Calculations on oxygen at the nitrogen position neighboring calcium at the aluminum position in w-aluminum nitride (charge +1, spin 1/2, about C1 symmetry, nucleus: Al with 4 N at 1.85 to 1.90 Å, 1.9 Å from the atom with the most spin) with PBEsol on HSE06 geometries (remark: the isotropic part lacks core polarization) yield a ²⁷Al isotropic hyperfine coupling constant of -19.0 MHz and a ²⁷Al anisotropic hyperfine constant b (A∥ = a + 2b) of 0.43 MHz.